HSE06 gives mercury selenide (HgSe) (R-3c, rhombohedral) a calculated E_gap of 2.2 eV. In experiments on HgSe (F-43m), the band gap is 0.0 eV (zero-gap material).
r2SCAN predicts that thallium tungsten oxide (Tl₄WO₅) (F-43m, cubic) has a calculated E_gap of 3.0 eV.